Calculated properties

gas-phase dissociative ionization e⁻ + Zr(CF3)(OMe)3 → Zr(OMe)3⁺ + CF3 + 2 e⁻ by B2GP-PLYP-D3(BJ)//ωB97X-D3(BJ) (remark: not checked against measurements) -> thermochemical onset at 0 K 9.07 eV
the gas-phase dissociative ionization e⁻ + InH2(NH2) → InH2⁺ + NH2 + 2 e⁻ by B2GP-PLYP-D3(BJ)//ωB97X-D3(BJ) (remark: not checked against measurements) -> thermochemical onset at 0 K 9.92 eV
gas-phase dissociative electron attachment e⁻ + CF3OCF=CF2 → CF2CFO + CF3⁻, parent molecule: perfluoro(methyl vinyl ether) by PBE0-D3(BJ)//ωB97X-D3(BJ) (remark: not checked against measurements) -> thermochemical onset at 0 K 0.65 eV
electron-impact fragmentation of BCl$_2$Br gas into the cation BCl$_2$⁺ and the atomic anion Br⁻ by ωB97M-V//ωB97X-D3(BJ) (remark: not checked against measurements) -> thermochemical onset at 0 K 8.26 eV
gas-phase dissociative electron attachment e⁻ + Ti(NMe2)3 → Ti(NMe2)2 + NMe2⁻ by ωB97M-V//ωB97X-D3(BJ) (remark: not checked against measurements) -> thermochemical onset at 0 K 3.10 eV
the gas-phase dissociative electron attachment e⁻ + GeCl2(NMe2) → GeCl(NMe2)⁻ + Cl by r2SCAN-D4//ωB97X-D3(BJ) (remark: not checked against measurements) -> thermochemical onset at 0 K 1.59 eV
the gas-phase dissociative ionization e⁻ + AlMeCl → AlMe⁺ + Cl + 2 e⁻ by B2GP-PLYP-D3(BJ)//ωB97X-D3(BJ) (remark: not checked against measurements) -> thermochemical onset at 0 K 11.29 eV
the gas-phase ion-pair formation e⁻ + HfF4(SMe2) → HfF4⁻ + Me2S⁺ + e⁻ by ωB97M-V//ωB97X-D3(BJ) (remark: not checked against measurements) -> thermochemical onset at 0 K 8.96 eV
the gas-phase dissociative electron attachment e⁻ + BMe2(SiCl3) → BMe(SiCl3)⁻ + CH3 by CCSD(T)//ωB97X-D3(BJ) (remark: not checked against measurements) -> thermochemical onset at 0 K 2.77 eV
the gas-phase dissociative ionization e⁻ + Mo(NtBu)(NH2)2 → Mo(NH2)2⁺ + NtBu + 2 e⁻ by r2SCAN-D4//ωB97X-D3(BJ) (remark: not checked against measurements; a ground state's spin is unsure) -> thermochemical onset at 0 K 11.08 eV
gas-phase dissociative electron attachment e⁻ + MoO(Me-amd) → Mo(Me-amd)⁻ + O, Me-amd: N,N'-dimethylacetamidinato by CCSD(T)//ωB97X-D3(BJ) (remark: not checked against measurements; some of this molecule's thresholds have a large triples correction; a ground state's spin is unsure) -> thermochemical onset at 0 K 6.76 eV
the gas-phase dissociative ionization e⁻ + AlH(SH) → Al(SH) + H⁺ + 2 e⁻ by r2SCAN-D4//ωB97X-D3(BJ) (remark: not checked against measurements) -> thermochemical onset at 0 K 15.63 eV
electron-impact fragmentation of COCl$_2$ gas into the cation CCl$_2$⁺ and the atomic anion O⁻ by CCSD(T)//ωB97X-D3(BJ) (remark: not checked against measurements) -> thermochemical onset at 0 K 14.94 eV
F-atom loss on electron ionization of gaseous SeO$_2$F (products: SeO$_2$⁺ + F + 2 e⁻) by ωB97M-V//ωB97X-D3(BJ) (remark: not checked against measurements) -> thermochemical onset at 0 K 13.38 eV
electron-impact fragmentation of InCl$_2$I gas into the cation InClI⁺ and the atomic anion Cl⁻ by CCSD(T)//ωB97X-D3(BJ) (remark: not checked against measurements) -> thermochemical onset at 0 K 7.83 eV
gas-phase dissociative ionization e⁻ + RhCp(C2Me2) → Rh(C2Me2)⁺ + Cp + 2 e⁻, C2Me2: 2-butyne by ωB97M-V//ωB97X-D3(BJ) (remark: not checked against measurements; a ground state's spin is unsure) -> thermochemical onset at 0 K 10.53 eV
gas-phase dissociative ionization e⁻ + SnCl2(NEt2) → SnCl2 + NEt2⁺ (rearranged) + 2 e⁻ by PBE0-D3(BJ)//ωB97X-D3(BJ) (remark: not checked against measurements) -> thermochemical onset at 0 K 6.23 eV
electron-impact fragmentation of N$_2$H gas into the cation N$_2$⁺ and the atomic anion H⁻, parent molecule: diazenyl radical by B2GP-PLYP-D3(BJ)//ωB97X-D3(BJ) (remark: not checked against measurements; the neutral has a lower form) -> thermochemical onset at 0 K 14.65 eV
electron-capture-induced dissociation of vapor-phase Al(SH) into SH and Al⁻ by ωB97M-V//ωB97X-D3(BJ) (remark: not checked against measurements) -> thermochemical onset at 0 K 3.66 eV
Cl-atom loss on electron ionization of gaseous GaCl(NH$_2$) (products: Ga(NH$_2$)⁺ + Cl + 2 e⁻) by CCSD(T)//ωB97X-D3(BJ) (remark: not checked against measurements) -> thermochemical onset at 0 K 10.97 eV
gas-phase dissociative electron attachment e⁻ + disilazane → NSi2H6⁻ + H by PBE0-D3(BJ)//ωB97X-D3(BJ) (remark: not checked against measurements) -> thermochemical onset at 0 K 1.65 eV
process e⁻ + CuCl(CO) → CuCl⁻ + CO (DEA, gas phase) by CCSD(T)//ωB97X-D3(BJ) (remark: not checked against measurements) -> thermochemical onset at 0 K 0.56 eV
gas-phase dissociative ionization e⁻ + B(NMe2) → B + NMe2⁺ + 2 e⁻ by CCSD(T)//ωB97X-D3(BJ) (remark: not checked against measurements; a ground state's spin is unsure; the ion is taken intact, though it has a lower isomer) -> thermochemical onset at 0 K 14.08 eV
gas-phase dissociative electron attachment e⁻ + Rh(hfac)(CO) → Rh(hfac)⁻ + CO, hfac: hexafluoroacetylacetonato by r2SCAN-D4//ωB97X-D3(BJ) (remark: not checked against measurements) -> thermochemical onset at 0 K 0.58 eV
gas-phase reaction e + SiCl(OH) → Si(OH) + Cl⁺ + 2e by B2GP-PLYP-D3(BJ)//ωB97X-D3(BJ) (remark: not checked against measurements) -> thermochemical onset at 0 K 17.46 eV
gas-phase dissociative electron attachment e⁻ + mmp → Me2CO + CH2OMe⁻ (rearranged), parent molecule: 1-methoxy-2-methyl-2-propoxyl radical by CCSD(T)//ωB97X-D3(BJ) (remark: not checked against measurements) -> thermochemical onset at 0 K -1.84 eV
gas-phase dissociative ionization e⁻ + SbHMe → SbMe⁺ + H + 2 e⁻ by ωB97M-V//ωB97X-D3(BJ) (remark: not checked against measurements) -> thermochemical onset at 0 K 10.51 eV
the gas-phase dissociative ionization e⁻ + SOF4 → SF4⁺ + O + 2 e⁻ by PBE0-D3(BJ)//ωB97X-D3(BJ) (remark: not checked against measurements) -> thermochemical onset at 0 K 15.20 eV
gas-phase dissociative electron attachment e⁻ + Ta(NtBu)(OH) → Ta(OH) + NtBu⁻ by B2GP-PLYP-D3(BJ)//ωB97X-D3(BJ) (remark: not checked against measurements; spin-contaminated) -> thermochemical onset at 0 K 6.18 eV
ionizing electron–SeBr(NH$_2$) collision in the gas phase that yields the SeBr cation, a neutral NH$_2$ fragment and 2 free electrons by B2GP-PLYP-D3(BJ)//ωB97X-D3(BJ) (remark: not checked against measurements) -> thermochemical onset at 0 K 11.52 eV
electron-impact fragmentation of SF$_5$Cl gas into the cation SF$_5$⁺ and the atomic anion Cl⁻ by PBE0-D3(BJ)//ωB97X-D3(BJ) (remark: not checked against measurements) -> thermochemical onset at 0 K 8.60 eV
the gas-phase ion-pair formation e⁻ + ZnF(OH) → Zn(OH)⁺ + F⁻ + e⁻ by ωB97M-V//ωB97X-D3(BJ) (remark: not checked against measurements) -> thermochemical onset at 0 K 10.56 eV